Calculations on a (111)-oriented cubic Rb2PdF6 surface (Fm-3m, No. 225) (thickness t = 19.8 Å) with r²SCAN yield a calculated minimum vertical band gap of 2.786 eV. With r²SCAN, we obtain for a neutral vacant nitrogen site (next to 2 Ni) in orthorhombic Ca2CoNiN2 (Pmmm, No. 47) (24-atom host supercell) a near-EF spin polarization of -28.17 %, a total magnetic moment per cell of 4.99 Bohr magnetons and a largest local spin magnetic moment μ_spin of 0.975 Bohr magnetons. Calculations on CuCN2 (Cmcm) with MS0 yield a density of states within about 0.4 eV of the Fermi energy of 0.263 states/eV per atom. Calculations on a neutral vacant rhodium site in tetragonal Zr3Fe2Rh (P4/mmm, No. 123) (24-atom host supercell) with r²SCAN yield a mean outward relaxation of the nearest neighbours around the defect of -0.030 angstrom and a largest displacement of a host atom of 0.041 angstrom.